Computed values

a free-standing (001) film of 2 cation layers cut from tetragonal (P42/nmc) Hf0.5Zr0.5O2, indexed on a 3.6 × 3.6 × 5.2 Å cell, Hf and Zr in alternate planes, with 2 H2O taken up on each face per 26 Å² cell by r²SCAN+rVV10 (remark: not checked against measurements; it may have no barrier to the lower form; sensitive to the arrangement of H; only metastable) → average bond length of 2-fold coordinated O at the surface with the lower vacuum level 2.06 Å, ⟨q_Bader⟩ of O bound to 2 cations at the lower-E_vac surface -1.29 e, average bond length of 4-fold coordinated O at the surface with the lower vacuum level 2.20 Å, ⟨q_Bader⟩ of O bound to 4 cations at the lower-E_vac surface -1.33 e, ⟨d(OH–cation)⟩ for OH shared by 2 cations (lower-vacuum-level surface) 2.25 Å, mean Bader charge on OH coordinated to 2 cations on the lower-vacuum-level side -0.70 e